DFT results

crystal	space group	case	method	remark	result
BeGeP₂	I-42d	interstitial phosphorus (Pᵢ)	HSE06	-	(+/0) CTL above the VBM 0.91 eV; (+/0) CTL below the CBM 0.71 eV; (0/-) CTL above the VBM 1.00 eV; (0/-) CTL below the CBM 0.62 eV
trirutile magnesium ditantalate	-	tungsten substitutional on tantalum (W_Ta)	r2SCAN with HSE06 band edges	-	(2-/3-) CTL above the VBM 4.38 eV; (2-/3-) CTL below the CBM 0.03 eV
rhombohedral perovskite lanthanum aluminium oxide	-	magnesium–nitrogen defect pair (Mg_Al–N_O)	HSE06	Mg_Al–N_O(+1) is lower with its parts further apart	(2+/+) CTL above the VBM 1.58 eV; (2+/+) CTL below the CBM 3.89 eV; (+/-) CTL above the VBM 1.61 eV; (+/-) CTL below the CBM 3.86 eV
amorphous Ta2O5	-	interstitial Co, mean over sites	HSE06	this method failed its lab check; a learned potential made the glass; the carrier often lies away from the defect	(4+/3+) CTL above the VBM 1.16 eV; (4+/3+) CTL below the CBM 3.73 eV; (4+/2+) CTL above the VBM 1.21 eV; (4+/2+) CTL below the CBM 3.67 eV
(H3O)LiSO4	Pna21	interstitial O	r2SCAN with HSE06 band edges	-	(2+/+) CTL above the VBM 0.30 eV
Ca₄NiO₆	R-3c	nickel-on-calcium antisite defect (Ni_Ca), 6a site at (0, 0, 0.25)	HSE06	further charges may be stable	(+/0) CTL above the VBM 0.75 eV; (+/0) CTL below the CBM 2.29 eV
amorphous Ti₀.₃₃₃₃O₀.₆₆₆₇	-	palladium substitutional on titanium (Pd_Ti), site average	r²SCAN	the same calculation in HSE06 failed its lab check; a learned potential made the glass	(-/2-) CTL above the VBM 1.53 eV; (2-/3-) CTL above the VBM 2.63 eV; (3-/4-) CTL above the VBM 2.88 eV
Zn₃BeO₄	Pmn2₁	nitrogen substitutional on oxygen (N_O), on the 4b lattice site at 0.22, 0.68, 0.6	HSE06	-	(0/-) CTL above the VBM 1.66 eV; (0/-) CTL below the CBM 1.82 eV